Calculated properties

At the HSE06 ΔSCF on r2SCAN geometries level, an In atom (neighbours O at 2.07, 2.07, 2.11 and 2.20 Å; nearest metal Ga at 3.21 Å; 2.62 Å from the defect) at an O vacancy (charge +2; the missing O was bonded to 3 In; nearest metals In at 2.4 Å, In at 2.6 Å, In at 2.9 Å, Zn at 3.1 Å and In at 4.0 Å) in underdense amorphous InGaZnO4 of density 4.75 g/cm³ (remark: not checked against measurements; a learned potential made the glass; without the cell's charged background, about 0.2 eV higher per unit of positive charge) shows an In 3d core-level shift (CLS) from the mean In binding energy in the pristine film of 0.82 eV.
At the detailed balance with unit sticking on optB88-vdW//rev-vdW-DF2 level, I2/NiSi2(111) (Si-terminated) (remark: the same calculation in rev-vdW-DF2 missed its lab check on binding energies) shows a base-10 logarithm of the desorption rate constant in s⁻¹ at 200 °C of 5.5, a base-10 logarithm of the desorption rate constant in s⁻¹ at 300 °C of 7.1 and a base-10 logarithm of the desorption rate constant in s⁻¹ at 400 °C of 8.3.
According to transition-state theory on PBEsol with r2SCAN+rVV10's prefactor, a single Ru adatom on W(110) with Sb in a quarter of its top layer (remark: not checked against measurements; the adatom is metastable, as it's lower once it enters or rearranges the surface; the adatom is partly embedded, or the surface buckles under it; the added element's arrangement is assumed; the prefactor is assumed, and may be tenfold off; only a scale, as the barrier is under 3 kT) has a single-path rate of place exchange between adatom and surface atom at 400 °C of 2.1e+11 s⁻¹.
At the HSE level, V_O with 2 N substituted for 2 adjacent O near the amorphous SiO2/amorphous InGaZnO4 interface (model 2) (6.6 Å into the a-InGaZnO4 from interface 1) (remark: one site in one model; shallow levels aren't counted; the defect moves or rebonds away from this site; includes a wider rearrangement of the stack) shows an energetically favored charge state with the Fermi level at the top of the valence band of amorphous InGaZnO4 of 4 e and a charge state of lowest formation energy at the conduction band minimum of amorphous InGaZnO4 of 2 e.
Measurements on Si (Fd-3m) find a defect level above the valence band of 0.34 eV (for Mn, donor 0/+, substitutional). According to r²SCAN, a substitutional manganese impurity in diamond cubic silicon (most stable configuration of each charge state) has a (1+/0) charge transition level above the VBM of 0.16 eV, a pressure coefficient of ε(+1/0) − E_V of 0 meV/GPa and a pressure coefficient of the energy separation from the (+1/0) level up to the CBM of -17 meV/GPa.
At the transition-state theory on HSE06-D3(BJ)//r2SCAN+rVV10 level, SiH2I2 adsorbed on a full inhibitor layer of (dimethylamino)trimethylsilane (bound by SiMe3(NMe2) + H* → SiC3H9* + C2H7N; 0.7 per nm²) on SiOCH, modeled as methylated amorphous SiO2 with 2.8 Si-CH3 and 1.4 OH per nm² (slab cell with a surface area of 1.45 nm²) (remark: not checked against measurements; one patch of a glass that a learned potential made; the slab may have a lower form; with estimated vibrations) shows a log10 of the rate coefficient for molecular desorption in s⁻¹ at 250 °C of 10.6, a log10 of the rate coefficient for molecular desorption in s⁻¹ at 400 °C of 12.0 and a log10 of the rate coefficient for molecular desorption in s⁻¹ at 550 °C of 12.9.
According to PBEsol on rescaled r2SCAN geometries, a freestanding (010) thin film (t = 0.91 nm) of titanium monosilicide (Pnma) (5 ML thick) (remark: this method missed its lab check on elements' work functions) has a WF of 3.98 eV.
At the rev-vdW-DF2 level, an ordered monolayer of the aminosilane C10H17NSi (O-H* + R-SiMe2(NMe2) → O-SiMe2R* + HNMe2, R = phenyl) on OH-terminated α-Al2O3(0001) with a bridging OH density of 15.3 nm⁻² (grafting density 3.41 molecules/nm², 2 per simulation cell) (remark: this kind of calculation missed its lab check; such changes were mostly too negative; includes a rearrangement of the surface) shows a change in work function after coating, taken as the vacuum-level step with band bending neglected of 1.03 eV.
According to HSE06 on r2SCAN geometries, a Zn atom (bonded to 4 O; 2.42 Å from the defect) at interstitial H (charge -1; as H on metal; nearest metals Ga at 1.6 Å, Ga at 2.4 Å, Zn at 2.4 Å, Zn at 2.9 Å and In at 3.2 Å) in In-Ga-Zn oxide (amorphous, 5:1:6 metal atomic ratio) (remark: such values missed their lab check; a learned potential made the glass; usually not the lowest form at this charge) has a ⁶⁷Zn quadrupole coupling constant (C_Q) of 10.6 MHz.
At the r2SCAN+rVV10 level, an isolated slab with 2 metal-atom layers built from bulk ferroelectric Pca21 ZrO2 in the (001) orientation (polar axis: c, cell area: 27 Å², adsorbed H2O: 2 per face, H⁺ moved from positive to negative face: 1) (remark: not checked against measurements) shows a γ_surf (mean of both faces, relative to the crystal and free H2O at 0 K) of -0.18 J m-2, a ΔE vs. bulk m-phase (P21/c) and free H2O at 0 K of -118.4 meV per cation and an energy of the parent bulk crystal relative to the bulk monoclinic (P21/c) phase of 34.8 meV per cation.
According to B3LYP-D4/C-PCM, the transition state in the aqueous cleavage of the Si-C bond of Si(CH2SiH3)F2-CH2SiH3 (a cluster model of SiC or SiCO) by water (3 further explicit waters, in pure water, direct path with no adduct; at this point: Si-O forms, Si-C breaks and 4 H transfers) has a d(Si–C) for the bond to the leaving group of 2.192 angstrom, a modulus of the imaginary frequency ω_i of 1297 cm^-1, an interatomic distance r(Si-O) for the developing bond of 1.688 angstrom and an angle between the forming bond and the leaving-group bond of 85 deg.
According to HSE06 on r2SCAN geometries, an O atom (bonded to 3 In and 1 Zn; 2.82 Å from the defect) at interstitial H (charge -1; as a hydroxyl; nearest metals In at 2.4 Å, Zn at 2.5 Å, In at 2.5 Å, In at 2.8 Å and In at 2.9 Å) in In-Ga-Zn oxide (amorphous, 4:1:1 metal atomic ratio) (remark: such values missed their lab check; a learned potential made the glass; metals trap two of the electrons, and in HSE06 such forms are almost never as stable as charge +1; includes a lasting rearrangement of the glass) has an electric quadrupole coupling constant C_Q of the O-17 nucleus of 2.20 MHz.